- PdTiNi2Ge2 (P-6m2): PET-OMat-S (machine-learned potential) elastic tensor component C11 -286.5 GPa, elastic tensor component C12 652.9 GPa, elastic tensor component C13 61.70 GPa, elastic tensor component C33 281.3 GPa, elastic tensor component C44 -21.25 GPa
- rhombohedral CrLa2MgO6 (R-3, rhombohedral): DFT (PBEsol) (remark: doubtful: the cell is unstable against strain in DFT) elastic tensor component C11 204.2 GPa, elastic tensor component C12 201.3 GPa, elastic tensor component C13 104.4 GPa, elastic tensor component C33 292.9 GPa, elastic tensor component C44 14.96 GPa
- Cs3TaSeTe3 (R3m): DFT (PBEsol) elastic tensor component C11 14.18 GPa, elastic tensor component C12 9.05 GPa, elastic tensor component C13 8.67 GPa, elastic tensor component C33 21.62 GPa, elastic tensor component C44 4.90 GPa
- cubic RuNb (Pm-3m, cubic), fixed VRu cell: r2SCAN meta-GGA (remark: doubtful) elastic tensor component C11 383.9 GPa